r2SCAN meta-GGA predicts that chromium tin oxide (CrSnO2) [R-3m] (temperature: 300) has a four-phonon scattering fraction for heat-carrying modes at 300 K from the Boltzmann transport equation with r2SCAN of 16.2 % and a phonon MFP at 50% of cumulative κL at 300 K from the Boltzmann transport equation with r2SCAN of 32.4 nm.